DFT results

* V2PdAgS4 [P-3m1], neutral Pd antisite on the S site (Pd_S) (next to 1 Ag and 3 V), 32-atom cell, μ_i = μ_i(pure element): PET-OMat-S (machine-learned potential) E_form 2.86 eV
* Ba2LiOsO6 [Fm-3m], neutral Li vacancy, 40-atom cell, from the pure elements: PBEsol (remark: doubtful: two programs disagree under PBEsol) E_form 3.52 eV